{"compound": "BaZrTe3", "space_group": "P63/mmc", "method": "PW91", "remark": "doubtful: it includes the strain energy of another functional's geometry", "formation enthalpy [eV/atom]": -1.20}